Computed values

At the DFT-r2SCAN level, the O–H complex (O_i–H_i) in bixbyite Y2O3 (charge +1, C1 symmetry, atom: the defect's H, with 1 O and 3 Y as neighbours) (remark: the structure may be metastable in r2SCAN) shows a H...O separation to the closest acceptor toward which the O-H bond is directed of 1.91 Å, a R(O···O) to the nearest acceptor faced by the O–H group of 2.75 Å and a ∠O–H···O (nearest acceptor faced by O–H) of 141 degrees. According to DFT-r2SCAN, Sc on Hf's site next to interstitial H in HfO2 [Pca21] (charge 0, C1 symmetry, atom: the defect's H, with 1 O, 1 Sc and 1 Hf as neighbours) has a H...O separation to the closest acceptor toward which the O-H bond is directed of 2.05 Å, a R(O···O) to the nearest acceptor faced by the O–H group of 2.71 Å and a ∠O–H···O (nearest acceptor faced by O–H) of 124 degrees.